Crystal & Space group & System & Theory & Remark & Result \\
\hline
La6O8(O2) & C2/m & (31-3) surface & r2SCAN & - & surface energy 0.87 J/m² \\
NdTeF & P4/nmm & - & r2SCAN+rVV10 & 4f moments left out & net magnetic moment 0.00 μB per atom \\